the gas-phase dissociative ionization e⁻ + SiHFBr → SiHF + Br⁺ + 2 e⁻ by CCSD(T)//ωB97X-D3(BJ) (remark: not checked against measurements) -> thermodynamic threshold (T = 0 K) 14.27 eV
amorphous In-Ga-Zn oxide (In:Ga:Zn = 4:1:1), O atom (bonded to 2 In and 1 Ga at 1.79 to 2.10 Å), defect-free, quenched sample 2 by LAK on r²SCAN geometries (remark: such values missed their lab check; a learned potential made the glass) -> ¹⁷O quadrupole coupling C_Q (eQV_zz/h) 4.99 MHz
pristine ruthenium (0001) substrate, surface Ru atom (bonded to H and 9 Ru, and to C of the adsorbate; 0.1 Å above the adsorbate-free surface's top heavy atom; one of 2 alike) beside the adsorbed product of the step Me* → CH2* + H* (earlier: Me is adsorbed alone), 0.99 nm⁻² coverage by r²SCAN on r²SCAN+rVV10 geometries (remark: the product may have lower forms) -> ground-state Bader charge of Ru 0.17 e, Bader charge on Ru in the core-hole state, including the charge of the hole -0.15 e
iPrOH adsorbed on fluorinated rutile TiO2(110), with 5.2 terminal F and 5.2 bridging F per nm², molecularly adsorbed at 0.87 per nm² by rev-vdW-DF2//r²SCAN+rVV10 (remark: not checked against measurements; depends on the slab's thickness; the surface is metastable, as it has a lower form) -> binding energy to the surface (negative if bound) -0.55 eV